GdPtAl4Ge2 (space group R-3m) / PBEsol+U / density of states within about 0.2 eV of the Fermi level: 0.223 states/eV per atom / spin polarisation near the Fermi level: 5.99 % / largest spin moment on one atom: 6.915 μB
Y5BSe4 (space group I4/m) / DFT (PBEsol) / volume: 22.3 Å³ per atom